{"compound": "alpha′-InAg₃ (311)", "space_group": "#221", "system": "d_slab = 3.7 Å", "method": "r2SCAN", "mean distance to the nearest neighbour [Å]": 2.830, "distance between the film's outermost nuclei [Å]": 2.858, "shortest distance between two atoms [Å]": 2.815}
{"compound": "tetragonal CuAu₈ (001)", "space_group": "#139", "system": "d_slab = 5.9 Å", "method": "r2SCAN", "mean distance to the nearest neighbour [Å]": 2.794, "distance between the film's outermost nuclei [Å]": 3.961, "shortest distance between two atoms [Å]": 2.664}
{"compound": "Y5Cu4Ga", "space_group": "P4/mmm", "system": "(110) surface, 4.9 Å film", "method": "r2SCAN", "mean distance to the nearest neighbour [Å]": 2.763, "distance between the film's outermost nuclei [Å]": 2.764, "shortest distance between two atoms [Å]": 2.717}
{"compound": "hexagonal Sn₆Co₆Ti (10-11)", "space_group": "#191", "system": "d_slab = 12.0 Å", "method": "PBEsol", "mean distance to the nearest neighbour [Å]": 2.543, "distance between the film's outermost nuclei [Å]": 11.06, "shortest distance between two atoms [Å]": 2.301}
{"compound": "VPt", "space_group": "P4/mmm", "system": "(110) surface, 17.0 Å film", "method": "r2SCAN", "mean distance to the nearest neighbour [Å]": 2.649, "distance between the film's outermost nuclei [Å]": 15.09, "shortest distance between two atoms [Å]": 2.569}
{"compound": "TbPd2Ge2", "space_group": "I4/mmm", "system": "(100) surface, 8.4 Å film", "method": "PBEsol", "mean distance to the nearest neighbour [Å]": 2.566, "distance between the film's outermost nuclei [Å]": 6.786, "shortest distance between two atoms [Å]": 2.429}
{"compound": "Ni3Au2In2", "space_group": "R-3m", "system": "(0001) surface, 13.3 Å film", "method": "r2SCAN", "mean distance to the nearest neighbour [Å]": 2.547, "distance between the film's outermost nuclei [Å]": 11.74, "shortest distance between two atoms [Å]": 2.530}
{"compound": "tetragonal GaZn₃Pt₄ (100)", "space_group": "#139", "system": "d_slab = 10.0 Å", "method": "r2SCAN", "mean distance to the nearest neighbour [Å]": 2.614, "distance between the film's outermost nuclei [Å]": 8.831, "shortest distance between two atoms [Å]": 2.531}
{"compound": "tetragonal Fe₅V₄Nb (110)", "space_group": "#123", "system": "d_slab = 5.9 Å", "method": "PBEsol", "mean distance to the nearest neighbour [Å]": 2.373, "distance between the film's outermost nuclei [Å]": 4.110, "shortest distance between two atoms [Å]": 2.289}
{"compound": "rhombohedral Ga₅N₂PAs₂ (11-20)", "space_group": "#160", "system": "d_slab = 5.5 Å", "method": "PBEsol", "mean distance to the nearest neighbour [Å]": 2.140, "distance between the film's outermost nuclei [Å]": 4.578, "shortest distance between two atoms [Å]": 1.868}
{"compound": "monoclinic Ni₆PdFe₃ (001)", "space_group": "#11", "system": "d_slab = 8.2 Å", "method": "PBEsol", "mean distance to the nearest neighbour [Å]": 2.419, "distance between the film's outermost nuclei [Å]": 7.213, "shortest distance between two atoms [Å]": 2.316}
{"compound": "trigonal Ga₂ZnAu₂La (11-20)", "space_group": "#164", "system": "d_slab = 8.7 Å", "method": "r2SCAN", "mean distance to the nearest neighbour [Å]": 2.694, "distance between the film's outermost nuclei [Å]": 6.995, "shortest distance between two atoms [Å]": 2.542}
{"compound": "tetragonal Ga₂Pt₂Ba (100)", "space_group": "#129", "system": "d_slab = 8.9 Å", "method": "r2SCAN", "mean distance to the nearest neighbour [Å]": 2.657, "distance between the film's outermost nuclei [Å]": 7.003, "shortest distance between two atoms [Å]": 2.479}
{"compound": "SrCo2GeN", "space_group": "Cmcm", "system": "(100) surface, 7.8 Å film", "method": "r2SCAN", "mean distance to the nearest neighbour [Å]": 2.035, "distance between the film's outermost nuclei [Å]": 6.104, "shortest distance between two atoms [Å]": 1.670}
{"compound": "monoclinic ordered MoSe₀.₅S₁.₅", "space_group": "#6", "system": "two-dimensional structure, 3L", "method": "HSE06+D3", "mean distance to the nearest neighbour [Å]": 2.401, "height between the outermost atoms [Å]": 15.94, "mean spacing of the layers [Å]": 6.346}
{"compound": "orthorhombic NbYN₂O (010)", "space_group": "#26", "system": "d_slab = 18.5 Å", "method": "HSE06", "mean distance to the nearest neighbour [Å]": 2.009, "distance between the film's outermost nuclei [Å]": 16.83, "shortest distance between two atoms [Å]": 1.861}
{"compound": "tetragonal Au₄Nb (101)", "space_group": "#139", "system": "d_slab = 8.6 Å", "method": "r2SCAN", "mean distance to the nearest neighbour [Å]": 2.791, "distance between the film's outermost nuclei [Å]": 8.254, "shortest distance between two atoms [Å]": 2.755}
{"compound": "orthorhombic PbBa₂ (001)", "space_group": "#62", "system": "d_slab = 21.2 Å", "method": "r2SCAN", "mean distance to the nearest neighbour [Å]": 3.538, "distance between the film's outermost nuclei [Å]": 20.03, "shortest distance between two atoms [Å]": 3.394}
{"compound": "monoclinic Al₂PN (010)", "space_group": "#8", "system": "d_slab = 5.2 Å", "method": "r2SCAN", "mean distance to the nearest neighbour [Å]": 1.951, "distance between the film's outermost nuclei [Å]": 4.300, "shortest distance between two atoms [Å]": 1.792}
{"compound": "RhVAs", "system": "thin film exposing the (100) face, approximately 12 Å thick, with Bi on the outermost As sites", "method": "PBEsol", "mean distance to the nearest neighbour [Å]": 2.436, "height between the outermost atoms [Å]": 13.34, "distance from a replaced site to the nearest atom of the rest of the film [Å]": 2.666}
{"compound": "tetragonal In₃MgSr (100)", "space_group": "#119", "system": "d_slab = 7.0 Å", "method": "r2SCAN", "mean distance to the nearest neighbour [Å]": 3.035, "distance between the film's outermost nuclei [Å]": 5.306, "shortest distance between two atoms [Å]": 2.873}
{"compound": "tetragonal Cu₂SrSiS₄ (100)", "space_group": "#121", "system": "d_slab = 12.3 Å", "method": "HSE06", "mean distance to the nearest neighbour [Å]": 2.285, "distance between the film's outermost nuclei [Å]": 12.30, "shortest distance between two atoms [Å]": 2.116}
{"compound": "tetragonal AlCuNb (110)", "space_group": "#107", "system": "d_slab = 4.1 Å", "method": "r2SCAN", "mean distance to the nearest neighbour [Å]": 2.529, "distance between the film's outermost nuclei [Å]": 2.230, "shortest distance between two atoms [Å]": 2.452}
{"compound": "monoclinic Cu₂PdPt₈ (001)", "space_group": "#12", "system": "d_slab = 11.8 Å", "method": "r2SCAN", "mean distance to the nearest neighbour [Å]": 2.653, "distance between the film's outermost nuclei [Å]": 11.08, "shortest distance between two atoms [Å]": 2.620}
{"compound": "Bi", "space_group": "P63/mmc", "system": "(0001) surface, 10.4 Å film", "method": "r2SCAN", "mean distance to the nearest neighbour [Å]": 3.121, "distance between the film's outermost nuclei [Å]": 6.497, "shortest distance between two atoms [Å]": 3.121}
{"compound": "orthorhombic Na₂CsF₃ (010)", "space_group": "#71", "system": "d_slab = 11.4 Å", "method": "HSE06", "mean distance to the nearest neighbour [Å]": 2.365, "distance between the film's outermost nuclei [Å]": 9.195, "shortest distance between two atoms [Å]": 2.185}
{"compound": "OsAl", "system": "(110) film, about 11 Å thick, with Ir for the outermost Os", "method": "PBEsol", "mean distance to the nearest neighbour [Å]": 2.560, "height between the outermost atoms [Å]": 8.535, "distance from a replaced site to the nearest atom of the rest of the film [Å]": 2.532}
{"compound": "tetragonal AgAuSc (110)", "space_group": "#107", "system": "d_slab = 12.4 Å", "method": "r2SCAN", "mean distance to the nearest neighbour [Å]": 2.849, "distance between the film's outermost nuclei [Å]": 10.02, "shortest distance between two atoms [Å]": 2.806}
{"compound": "GaZr₂C MAX phase (11-20)", "system": "d_slab = 8.2 Å", "method": "PBEsol", "mean distance to the nearest neighbour [Å]": 2.291, "distance between the film's outermost nuclei [Å]": 6.473, "shortest distance between two atoms [Å]": 2.157}
{"compound": "tetragonal HgNaPS₄ (100)", "space_group": "#82", "system": "d_slab = 9.5 Å", "method": "PBEsol", "mean distance to the nearest neighbour [Å]": 2.193, "distance between the film's outermost nuclei [Å]": 8.534, "shortest distance between two atoms [Å]": 1.975}
{"compound": "orthorhombic Pt₃FeV₂ (010)", "space_group": "#65", "system": "d_slab = 11.3 Å", "method": "r2SCAN", "remark": "not the ground state; doubtful: the run may have ended in a false, metastable or unconverged electronic or spin state", "mean distance to the nearest neighbour [Å]": 2.684, "distance between the film's outermost nuclei [Å]": 9.861, "shortest distance between two atoms [Å]": 2.668}
{"compound": "tetragonal Mn₂La₂O₃Se₂ (100)", "space_group": "#139", "system": "d_slab = 8.1 Å", "method": "PBEsol", "remark": "not the ground state", "mean distance to the nearest neighbour [Å]": 2.228, "distance between the film's outermost nuclei [Å]": 6.321, "shortest distance between two atoms [Å]": 1.835}